NbAu4 (I4/mmm), (101) surface, 8.6 Å film by HSE06 → computed energy gap 0.00 eV
TiPt3, slab cut parallel to the (100) plane, thickness ≈ 8 Å by PBEsol → computed energy gap 0.00 eV
MnBiSe2Br, (001) film, about 13 Å thick, with In for the outermost Bi by HSE06 → computed energy gap 0.00 eV
Mn3B2 (P4/mbm), (1 0 1)-oriented surface, 3.8-Å-thick slab by HISS → computed energy gap 0.00 eV
SrZnOTe (P6_3mc), (11-20)-oriented surface, 10.4-Å-thick slab by PBEsol → computed energy gap 2.33 eV
Nb5W2 (I4/mmm), (1 0 0)-oriented surface, 8.0-Å-thick slab by r2SCAN → computed energy gap 0.00 eV
Mg2ScPd2 (P-3m1), (10-10)-oriented surface, 11.7-Å-thick slab by HISS → computed energy gap 0.00 eV
Ti5In4Al (P4/mmm), (101) surface, 8.7 Å film by PBEsol → computed energy gap 0.00 eV
Rh, (0001) film, about 13 Å thick, with Ru for the outermost Rh by HSE06 → computed energy gap 0.00 eV
GaAl4PAs4 (Imm2) by HSE06 → computed energy gap 2.10 eV
Pt6Cu5Al (Cmmm), (0 1 0)-oriented surface, 5.9-Å-thick slab by HSE06 → computed energy gap 0.00 eV
Ta2S3, slab cut parallel to the (110) plane, around 11 angstroms thick, outermost tantalum swapped out for niobium by PBEsol → computed energy gap 0.00 eV
YbNi4P2 (P4_2/mnm), (0 0 1)-oriented surface, 5.3-Å-thick slab by HSE06 → computed energy gap 0.00 eV; vs experimental value: bulk YbNi4P2 (P42/mnm): band gap 0 eV (metallic, no gap)
Nb3Cr (Fm-3m) by PBEsol+DMFT → computed energy gap 0.00 eV
Y2ScNiZn2 (P2/m) by HSE06 → computed energy gap 0.00 eV
Ir2CoNi (I-4m2) by HSEsol → computed energy gap 0.00 eV
Ni5Al3 (Cmmm) by SOGGA11 → computed energy gap 0.00 eV
Pt8Sb (I4/mmm), (1 0 0)-oriented surface, 8.4-Å-thick slab by HSE06 → computed energy gap 0.00 eV
ScInAl, slab cut parallel to the (11-20) plane, around 14 angstroms thick, outermost aluminum swapped out for cadmium by HSE06 → computed energy gap 0.00 eV
BaMgGe (Pnma) by HSE06 → computed energy gap 0.39 eV
ZrTi2SnSe8 (P2/m), sheet, 2 layers by HSE06+D3(BJ) → computed energy gap 0.47 eV
SrMgAgAl2 (Imm2), (0 1 0)-oriented surface, 4.5-Å-thick slab by HSE12s → computed energy gap 0.00 eV
Pd5Sn2 (Ibam), (0 1 0)-oriented surface, 12.5-Å-thick slab by HSE06 → computed energy gap 0.00 eV
MgYAl, slab cut parallel to the (10-10) plane, around 9 angstroms thick, outermost yttrium swapped out for lanthanum by PBEsol → computed energy gap 0.00 eV